First-principles data

Compound; Space group; Case; Theory; Remark; Result
m-phase ZrO2 (P21/c), uncompensated V_O site fraction 3.12%; -; clamped to the polar phase's (111) plane at +2% biaxial strain, in its own lowest orientation, Zr32O62 cell; HSE06 on r2SCAN+rVV10 geometries; not checked against measurements; energy relative to the polar orthorhombic Pca2_1 film -10.0 meV per formula unit
cubic Y2O3; Ia-3; interstitial Co; DD-RSH-CAM; "a lower state may be missing; the carriers may be the host's own; a charge may not be stable; a further charge may be stable; this method missed its lab check"; "highest stable charge state 5 e; lowest stable defect charge state -3 e"